First-principles data

Compound; Case; Functional; Remark; Result
single Br atom on a freestanding h-BN monolayer with one B vacancy; -; r2SCAN+rVV10; r2SCAN+rVV10 missed the one such barrier measured; "energy relative to the free atom (at the transition state for passing through) 0.53 eV; energy relative to ½ Br2 (at the transition state for passing through) 1.68 eV; energy relative to an adatom on the pristine sheet (at the transition state for passing through) 1.05 eV"
reaction Rh(Cp)* + O* → Rh(cyclo[CCHCHCHCH])* + OH* on Rh(111); -; rev-vdW-DF2; -; "C-H distance in the transition state (breaking bond) 1.40 Å; H-O distance in the transition state (forming bond) 1.23 Å; magnitude of the transition state's imaginary frequency (rigid slab) 1432 cm-1; net Bader charge on the adsorbate in the transition state -0.46 e; zero-point correction to the forward barrier -0.19 eV"
Si36F8O68 model of FSG (SiOF) containing 7 atom % F; reaction Si-O + HCl → Si-Cl + H-O of one molecule with one Si-O bond, at one 1.6 Å bond picked as typical, with the attacked Si bonded to 3 O and 1 F, and the leaving O to 2 Si at an angle of 136° to the bond; r2SCAN+rVV10; "barely checked against measurements; the glass is a bond-switching model; probably about 0.2 eV too low, to judge by coupled cluster on molecules; the highest of 2 saddles"; "transition-state energy (relative to the free gas and the empty glass) 1.60 eV; activation barrier (from the molecule's lowest state beside the bond) 0.79 eV"
bare W(110) slab; "HfCl4 adsorbed on a full inhibitor layer of pyrrole (bound by pyrrole → C4H4N* + ½ H2; 4.7 per nm²), less one molecule per cell,, 1.48 nm² cell, gas at 10 Pa"; transition-state theory on rev-vdW-DF2//r2SCAN+rVV10; "not checked against measurements; with estimated vibrations"; log10 of the equilibrium fractional coverage by the intact molecule, ignoring reactions (250 °C) -3.0
F adsorbed on clean diamond C(100)-2×1 with unbuckled dimers, 19.8 atoms/nm²; removal of one surface atom as CF4(g), 1.01 nm² cell; HSE06//r2SCAN+rVV10; "not checked against measurements; a rebuilt layer, which a real surface needn't reach; an upper bound; r2SCAN+rVV10's magnetism here may be an artefact; this coverage is unstable against its neighbours, or a lower structure was missed"; removal energy (at the easiest site found, with any ligands taken from the surface) -1.39 eV
gas-phase dissociation Ge(OEt) → Ge + OEt; -; CCSD(T)//ωB97X-D3(BJ); "not checked against measurements; an atom's spin-orbit lowering may be too small; a structure keeps a stray imaginary mode"; bond dissociation energy at 0 K 3.71 eV
surface reaction Al(CH3)3* + CuI* ⟶ Al(CH3)3I* + Cu* on the Al-terminated (001) slab of θ-phase CuAl2; -; r2SCAN+rVV10//rev-vdW-DF2; "this method puts whole depositions too far uphill; the surface itself rearranges"; reaction energy (each species adsorbed separately) 0.43 eV
m-HfO2; O vacancy, fourfold O site, neutral, averaged over directions; HSE06 (partly with r2SCAN force constants) + T-matrix and Boltzmann transport; "the same calculation in r2SCAN missed its lab check; the host's anharmonic force constants fit less well than usual; a lower structure may have been missed; this charge state may not be the stable one"; "lattice thermal conductivity at 300 K (1e17 defects/cm³) 13.1 W/(m K); lattice thermal conductivity at 300 K (1e18 defects/cm³) 13.0 W/(m K); lattice thermal conductivity at 300 K (1e19 defects/cm³) 13.0 W/(m K); lattice thermal conductivity at 300 K (1e20 defects/cm³) 12.3 W/(m K); lattice thermal conductivity at 300 K (1e21 defects/cm³) 9.06 W/(m K)"
gas-phase dissociative ionization e⁻ + Ta(NMe2)5 → Ta(NMe2)4 + NMe2⁺ + 2 e⁻; -; B2GP-PLYP-D3(BJ)//ωB97X-D3(BJ); "not checked against measurements; a ground state's spin is unsure; the ion is taken intact, though it has a lower isomer"; thermochemical threshold energy at 0 K 11.86 eV
the gas-phase reaction BMe2(OEt) → BMe2(OH) + C2H4; -; CCSD(T)//PBE0-D3(BJ); not checked against measurements; activation enthalpy at 298 K (one step) 271.1 kJ/mol
gas-phase silyl group transfer between NbBr5 and Si2H6 producing Nb(SiH3)Br4 and SiH3Br; -; ωB97M-V on a saddle from the learned potential OrbMol-v2; "not checked against measurements; DFT didn't confirm this saddle"; transition-state electronic energy relative to the separated reactants (singlet path) 113.7 kJ/mol
RhF4* -> RhF3* + F* on RhSi(011) with the MnP structure, Si-terminated, in the b < a < c setting; -; rev-vdW-DF2; "the saddle is mainly another motion than the bond's breaking; further bonds break past the saddle"; "Rh-F distance in the transition state (breaking bond) 2.17 Å; magnitude of the transition state's imaginary frequency (rigid slab) 12 cm-1; net Bader charge on the adsorbate in the transition state -1.91 e; zero-point correction to the forward barrier -0.01 eV"
[Ru(NH3)4(OH)(H2O)]²⁺ complex in water; octahedral, doublet; B3LYP-D4/C-PCM with no outer waters; -; highest harmonic wavenumber 3800 cm-1
amorphous In-Ga oxide (In:Ga = 1:1); "Ga atom (bonded to 4 O; 3.34 Å from the defect) at interstitial H (charge +1; as a hydroxyl; nearest metals In at 2.6 Å, In at 2.7 Å, Ga at 2.8 Å, In at 2.8 Å and Ga at 2.9 Å)"; LAK on r2SCAN geometries; "such values missed their lab check; a learned potential made the glass"; quadrupole coupling C_Q of ⁷¹Ga -10.1 MHz
antipolar o-ZrO2 (Pbca) with Ce substituted at 12.5% of the cation sites; stress-free, one quasi-random Zr28Ce4O64 cell; r2SCAN+rVV10; -; "effective coordination number of Ce 6.8; mean bond length of Ce 2.269 Å; effective coordination number of Zr 6.8; mean bond length of Zr 2.154 Å; effective coordination number of O 3.4; mean bond length of O 2.163 Å"
dried a-SiO2 substrate with strained Si exposed at the surface and free OH at 1.4 groups/nm²; "reaction C4H9S* → C4H8 + SH* at a full inhibitor layer of butanethiol (bound by BuSH → C4H9S* + H*; 0.7 per nm²), 1.45 nm² cell"; r2SCAN+rVV10; "one patch of a glass that a learned potential made; the slab has a lower form"; "Bader charge of the reacting S atom at the transition state -1.32 e; Bader charge of the reacting H atom at the transition state 0.20 e"